Calculated properties

[r²SCAN+rVV10] monoclinic TlYIn₂Cl₆ in P2₁/c: magnitude of e²qQ/h at the In site = 29.3 MHz, max. NQR freq. (In) = 4.73 MHz
[r²SCAN] RbMgBO3 in P213: magnitude of e²qQ/h at the Mg site = 0.043 MHz, max. NQR freq. (Mg) = 0.013 MHz, main component V_zz of the EFG tensor at B = 2.56 ×10²¹ V/m², B quadrupolar asymmetry parameter η_Q = 0.00, magnitude of e²qQ/h at the B site = 2.51 MHz, max. NQR freq. (B) = 1.26 MHz
[r²SCAN] monoclinic Pb₂Ga(SeO₃)₂BrF₂ in P2₁: magnitude of e²qQ/h at the Br site = 18.9 MHz, max. NQR freq. (Br) = 10.8 MHz
[r²SCAN+U+rVV10] monoclinic NaSrMnBr₅ in C2/c: magnitude of e²qQ/h at the Sr site = 27.7 MHz, max. NQR freq. (Sr) = 4.27 MHz, main component V_zz of the EFG tensor at Mn = 1.01 ×10²¹ V/m², Mn quadrupolar asymmetry parameter η_Q = 0.84, magnitude of e²qQ/h at the Mn site = 8.09 MHz, max. NQR freq. (Mn) = 2.20 MHz
[r²SCAN] orthorhombic ZrGa₆Al in Cmmm: magnitude of e²qQ/h at the Al site = 8.52 MHz, max. NQR freq. (Al) = 2.54 MHz
[r²SCAN] tetragonal Cu₄Au₂Al in I4/mmm: magnitude of e²qQ/h at the Al site = 2.13 MHz, max. NQR freq. (Al) = 0.639 MHz
[r²SCAN] monoclinic Gd₄O₄(BO₃)Cl in P2₁/c: magnitude of e²qQ/h at the Cl site = 5.87 MHz, max. NQR freq. (Cl) = 2.95 MHz
[r²SCAN+rVV10] C19H18OS in P-1: magnitude of e²qQ/h at the S site = 41.2 MHz, max. NQR freq. (S) = 22.4 MHz
[r²SCAN+rVV10] trigonal RbLiCeCl₆ in P-31c: magnitude of e²qQ/h at the Cl site = 6.72 MHz, max. NQR freq. (Cl) = 3.55 MHz
[r²SCAN+U] Ca3CuNi2(PO4)4 in C2/c: magnitude of e²qQ/h at the Ni site = 28.0 MHz, max. NQR freq. (Ni) = 14.2 MHz
[r²SCAN+rVV10] orthorhombic Sr₂MnAlTe₅ in Cmc2₁: magnitude of e²qQ/h at the Al site = 3.31 MHz, max. NQR freq. (Al) = 0.919 MHz
[r²SCAN] tetragonal ScMn₄Ga₈ in I4/mmm: magnitude of e²qQ/h at the Mn site = 39.6 MHz, max. NQR freq. (Mn) = 11.9 MHz
[r²SCAN+rVV10] monoclinic SrGa₂UCl₈ in P2/m: magnitude of e²qQ/h at the Ga site = 18.4 MHz, max. NQR freq. (Ga) = 9.57 MHz
[r²SCAN] tetragonal SrPd₄Bi₂ in P4₂/mnm: magnitude of e²qQ/h at the Pd site = 31.1 MHz, max. NQR freq. (Pd) = 9.16 MHz, main component V_zz of the EFG tensor at Bi = -31.8 ×10²¹ V/m², Bi quadrupolar asymmetry parameter η_Q = 0.98, magnitude of e²qQ/h at the Bi site = 325 MHz, max. NQR freq. (Bi) = 49.6 MHz
[r²SCAN] hexagonal Na₂Ba₆Cr₂Ru₂O₁₇ in P6₃/mmc: magnitude of e²qQ/h at the Cr site = 34.9 MHz, max. NQR freq. (Cr) = 17.5 MHz, main component V_zz of the EFG tensor at Ru = -1.55 ×10²¹ V/m², Ru quadrupolar asymmetry parameter η_Q = 0.12, magnitude of e²qQ/h at the Ru site = 17.3 MHz, max. NQR freq. (Ru) = 5.16 MHz
[r²SCAN+U] CaBiCrO5 in Pbca: magnitude of e²qQ/h at the Bi site = 617 MHz, max. NQR freq. (Bi) = 102 MHz, main component V_zz of the EFG tensor at Cr = 7.36 ×10²¹ V/m², Cr quadrupolar asymmetry parameter η_Q = 0.76, magnitude of e²qQ/h at the Cr site = 26.7 MHz, max. NQR freq. (Cr) = 14.6 MHz
[r²SCAN+rVV10] monoclinic TlTaOBr₂Cl₂ in C2: magnitude of e²qQ/h at the Br site = 137 MHz, max. NQR freq. (Br) = 71.5 MHz, main component V_zz of the EFG tensor at Cl = 7.50 ×10²¹ V/m², Cl quadrupolar asymmetry parameter η_Q = 0.63, magnitude of e²qQ/h at the Cl site = 14.8 MHz, max. NQR freq. (Cl) = 7.89 MHz
[r²SCAN] orthorhombic BaCaSn₃ in Cmcm: magnitude of e²qQ/h at the Ca site = 0.045 MHz, max. NQR freq. (Ca) = 0.009 MHz
[r²SCAN] NaTiVO5 in C2/c: magnitude of e²qQ/h at the Ti site = 65.2 MHz, max. NQR freq. (Ti) = 13.9 MHz, main component V_zz of the EFG tensor at V = -1.45 ×10²¹ V/m², V quadrupolar asymmetry parameter η_Q = 0.89, magnitude of e²qQ/h at the V site = 1.82 MHz, max. NQR freq. (V) = 0.357 MHz
[r²SCAN+rVV10] (N2H6)(BF4)2 in P-1: magnitude of e²qQ/h at the N site = 4.11 MHz, max. NQR freq. (N) = 3.13 MHz
[r²SCAN] tetragonal BaCu₂GaSn in P4/nmm: magnitude of e²qQ/h at the Ga site = 9.63 MHz, max. NQR freq. (Ga) = 4.82 MHz, main component V_zz of the EFG tensor at Sn = -19.3 ×10²¹ V/m², Sn quadrupolar asymmetry parameter η_Q = 0.00
[r²SCAN] CrMn3Co4 in I4/mmm: magnitude of e²qQ/h at the Co site = 16.9 MHz, max. NQR freq. (Co) = 3.42 MHz
[r²SCAN] SrGaSn in P3m1: magnitude of e²qQ/h at the Ga site = 8.68 MHz, max. NQR freq. (Ga) = 4.34 MHz, main component V_zz of the EFG tensor at Sn = -1.91 ×10²¹ V/m², Sn quadrupolar asymmetry parameter η_Q = 0.00
[r²SCAN] hexagonal LaZn₂Al₃ in P6/mmm: magnitude of e²qQ/h at the Zn site = 10.8 MHz, max. NQR freq. (Zn) = 3.25 MHz, main component V_zz of the EFG tensor at Al = -0.64 ×10²¹ V/m², Al quadrupolar asymmetry parameter η_Q = 0.61, magnitude of e²qQ/h at the Al site = 2.27 MHz, max. NQR freq. (Al) = 0.639 MHz